Task: estimate the r²SCAN result for interstitially dissolved B at the [1-10] symmetric tilt Σ3 (112) grain boundary in CsCl-type NiAl (most stable site, one solute atom per 0.80 nm²).
Answer: r_min(B–Ni) measured from the solute 1.88 Å, r_min(B–Al) measured from the solute 2.14 Å, B solute charge from Bader analysis -1.47 e and B solute Voronoi volume 8.1 Å³